Calculations on a silicon self-interstitial (Si_i) in Si-I (charge +1, spin 1/2, about C3v symmetry, nucleus: Si with 4 Si at 2.35 to 2.36 Å, 5.68 Å from the atom with the most spin, mean of 3 alike) with PBEsol on HSE06 geometries (remark: this charge is never the stable one) yield a site spin magnetisation (Voronoi-cell integration) of 0.004 electrons.
Calculations on carbon incorporated on the nitrogen sublattice next to carbon incorporated on the nitrogen sublattice (CN–CN) in beta-N4Si3 (charge -1, spin 1/2, on the N site with 3 Si at a mean 1.73 Å and the N site with 3 Si at a mean 1.73 Å, about C3h symmetry, nucleus: Si with 4 N at 1.73 to 1.74 Å, 4.35 Å from the atom with the most spin, mean of 6 alike) with DD-PBE0 on HSE06 geometries (remark: this charge is never the stable one) yield a site spin magnetisation (Voronoi-cell integration) of 0.001 electrons.
Calculations on Al on Hf's site next to F on O's site in monoclinic HfO2 (P21/c) (charge +1, spin 1/2, on the O site with 3 Hf at a mean 2.08 Å, about C1 symmetry, nucleus: Hf with 6 O at 2.02 to 2.23 Å and 1 F at 2.21 Å, 2.19 Å from the atom with the most spin) with HSE06 hybrid DFT (remark: a lower, rearranged state exists) yield a site spin magnetisation (Voronoi-cell integration) of -0.005 electrons and a d contribution to the site's PAW-sphere spin magnetisation of -0.006 electrons.
With r²SCAN on HSE06 geometries, we obtain for boron incorporated on the silicon sublattice next to an interstitial fluorine atom (B_Si–F_i) in alpha-quartz O2Si (charge -1, spin 1/2, about C1 symmetry, nucleus: Si with 5 O at 1.64 to 1.84 Å, 1.84 Å from the atom with the most spin) a site spin magnetisation (Voronoi-cell integration) of -0.011 electrons.
With r²SCAN on HSE06 geometries, we obtain for iron incorporated on the silicon sublattice (FeSi) in N2OSi2 (Cmc2_1) (charge -2, spin 2, about C1 symmetry, nucleus: Si with 1 O at 1.56 Å and 3 N at 1.74 to 1.75 Å, 3.13 Å from the atom with the most spin) a site spin magnetisation (Voronoi-cell integration) of 0.012 electrons.
With DD-PBE0 on HSE06 geometries, we obtain for a vacancy on the oxygen sublattice (VO) in ordered Hf0.5Zr0.5O2 (Pc) (polar orthorhombic phase, Hf and Zr in alternate (001) planes, charge -1, spin 1/2, on the O site with 2 Hf and 2 Zr at a mean 2.19 Å, about C1 symmetry, nucleus: Zr with 6 O at 2.10 to 2.42 Å, with the most spin) a site spin magnetisation (Voronoi-cell integration) of 0.291 electrons.
Calculations on chlorine incorporated on the carbon sublattice next to a vacancy on the silicon sublattice (ClC–VSi) in 4H-CSi (4H polytype, charge +2, spin 3/2, on the hexagonal site of Si and the quasi-cubic site of C, about Cs symmetry, nucleus: Si with 4 C at 1.84 to 1.89 Å, 1.84 Å from the atom with the most spin, mean of 4 alike) with PBEsol on HSE06 geometries (remark: a state with opposed spins is lower; the ground state is unsure) yield a site spin magnetisation (Voronoi-cell integration) of 0.015 electrons.
With PBEsol on HSE06 geometries, we obtain for phosphorus incorporated on the oxygen sublattice (PO) in α-Al2O3 (R-3c) (charge 0, spin 1/2, about C2 symmetry, nucleus: P with 4 Al at 2.12 to 2.24 Å, part of the defect and with the most spin) a site spin magnetisation (Voronoi-cell integration) of 0.593 electrons.
Calculations on Ir on Ga's site in InGaZnO4 (P2/m) (Ga and Zn ordered in rows, charge +3, spin 1/2, about Cs symmetry, nucleus: Ir with 5 O at 1.79 to 2.04 Å, part of the defect and with the most spin) with r²SCAN on HSE06 geometries yield a site spin magnetisation (Voronoi-cell integration) of 0.453 electrons.
Calculations on interstitial F next to interstitial H in monoclinic ZrO2 (P21/c) (charge -1, spin 1/2, about C1 symmetry, nucleus: F with 3 Zr at 2.11 to 2.48 Å and 2 O at 2.26 to 2.27 Å, part of the defect, 3.43 Å from the atom with the most spin) with r²SCAN on HSE06 geometries (remark: this charge is never the stable one) yield a site spin magnetisation (Voronoi-cell integration) of 0.003 electrons.
With PBEsol on HSE06 geometries, we obtain for carbon incorporated on the silicon sublattice next to a vacancy on the silicon sublattice (CSi–VSi) in zincblende Si0.5Ge0.5 (an ordered alloy, charge +1, spin 1/2, about Cs symmetry, nucleus: Ge with 1 C at 2.08 Å and 3 Si at 2.44 Å, 3.41 Å from the atom with the most spin) (remark: sensitive to the k-mesh) a site spin magnetisation (Voronoi-cell integration) of 0.016 electrons.
With DD-PBE0 on HSE06 geometries, we obtain for a vacancy of Ga next to interstitial F in wurtzite GaN (P63mc) (charge -1, spin 1/2, about C1 symmetry, nucleus: Ga with 4 N at 1.93 to 1.95 Å, 1.93 Å from the atom with the most spin) a site spin magnetisation (Voronoi-cell integration) of -0.002 electrons.